Simulation summary

compound; system; functional; remark; segregation energy relative to the equivalent site in bulk NiAl (negative if bound), most stable site [eV]
interstitial O at the Σ5 (210)[001] symmetric tilt grain boundary in CsCl-type NiAl; 1.36 solute atoms per nm²; r2SCAN; not checked against measurements; -2.22